DFT results

Formula	Symmetry	Case	Functional	Remark	CBM effective mass [m₀]	experimental value
Sc2O3	R3m	-	DFT (r2SCAN)	-	0.85	-
PbHfSi3O9	P-6c2	-	DFT-PBEsol	-	1.59	-
indium aluminum oxide InAlO3	R32, rhombohedral	+0.5% biaxial strain in the (0001) plane	revPBE+D3(BJ)	-	0.26	-
ordered Ge0.5Si0.5O2	C2, monoclinic	+1.5% biaxial strain in the (001) plane	DFT-PBE	-	0.59	-
ordered In0.75Ga0.25P	Amm2, orthorhombic	+1.5% biaxial strain in the (001) plane, other dimensions held	DFT-PBEsol	-	0.05	-
Ba2BiNbO6	Amm2	-	DFT (r2SCAN)	doubtful	3.77	-
La2NBr3	Ibam, orthorhombic	at 3 GPa	DFT (r2SCAN)	-	0.97	-
K2TaSbO6	P4/mmm	-	DFT (r2SCAN)	-	0.25	-
beta-CdH2O2	-	+4.5% uniaxial strain along [11-20], other dimensions held	r2SCAN+rVV10	-	0.33	-
H2SnWO6	R-3, rhombohedral	-	DFT-PBEsol	-	0.90	-
ordered Zr0.25Ti0.75O2	P-4m2, tetragonal	-	rev-vdW-DF2	-	0.65	-
zinc chromium oxide ZnCr2O4	I41/amd, tetragonal	+1.5% biaxial strain in the (001) plane	DFT-PBEsol	-	0.84	-
GeBi2Sb2Te7	P3m1, trigonal	-	DFT (LDA)	doubtful: the gap is so narrow that the bands may be inverted	0.10	-
potassium tin bromide K2SnBr6	P4/mnc, tetragonal	-	LAK	-	0.49	-
CaZrO2I2	P4mm	at 2 GPa	PBE+D3(BJ)	-	0.75	-
InB3N3P	Pmm2, orthorhombic	-	vdW-DF-cx	doubtful: the gap is so narrow that the bands may be inverted	0.53	-
ordered Sc0.5In0.5N	P4/mmm, tetragonal	-	DFT-PBEsol	-	0.11	-
MnSe2O6	P21/c, monoclinic	+1.5% uniaxial strain along [001]	DFT (r2SCAN)	doubtful	1.19	-
GeSc4Te7	P-3m1, trigonal	-	rVV10	-	0.69	-
magnesium zirconium oxide MgZr2O5	Cmcm, orthorhombic	-	DFT-PBE	-	1.54	-
ordered Zn0.5Cd0.5Ga0.5Al1.5O4	R3m, rhombohedral	+0.75% biaxial strain in the (0001) plane	DFT (r2SCAN)	-	0.32	-
strontium zirconium titanium oxide Sr3ZrTi2O9	P-3m1, trigonal	+0.75% shear strain between [11-20] and [0001]	WC	-	0.56	-
barium aluminum hafnium oxide BaAl2HfO6	P4/mmm, tetragonal	-	revPBE	-	0.55	-
GeSi2O6	C2	-	SCAN	-	0.53	-
Cd3Pb2S4Se	Imm2, orthorhombic	-	DFT-PBE	doubtful	0.33	-
barium titanium tin oxide Ba3Ti2SnO9	Cmmm, orthorhombic	-	LAK	-	2.27	-
Sr3Hf2SnO9	P4/mmm	at 2.5 GPa	LAK	-	0.45	-
ZnInGaTe4	C2	+3% biaxial strain in the (001) plane, other dimensions held	DFT-PBEsol	doubtful: it relaxed to a cell whose proportions differ from the given one's by over 8%	0.09	-
TiO2(B)	-	-0.75% uniaxial strain along [010]	DFT-PBEsol	doubtful	1.93	unstrained TiO2 (anatase, I41/amd): electron mass = 1 m_e (smallest effective mass, slightly oxygen-deficient)
indium gallium aluminum phosphide InGa3Al2P6	P3m1, trigonal	-	WC	-	0.17	-
8H-SiC	P63mc, hexagonal	-	PBE+D3	-	0.38	SiC (phase not stated): electron mass = 0.6 m_e (mean value)
ZrSiC2	P3m1, trigonal	-	DFT-PBEsol	doubtful: the gap is so narrow that the bands may be inverted	0.58	-